A Gd$_\text{In}$ center in bixbyite indium sesquioxide (Ia-3, no. 206) (C2-symmetric In site, neutral) was studied in r2SCAN meta-GGA, where its distance from Gd to O (the 2 nearest O) equals 2.22 Å, its stretching force constant between Gd and O (the 2 nearest O) equals 6.2 eV/Å², its distance from Gd to O (the 3rd to 4th nearest O) equals 2.27 Å, its stretching force constant between Gd and O (the 3rd to 4th nearest O) equals 5.2 eV/Å², its distance from Gd to O (the 5th to 6th nearest O) equals 2.33 Å and its stretching force constant between Gd and O (the 5th to 6th nearest O) equals 3.5 eV/Å².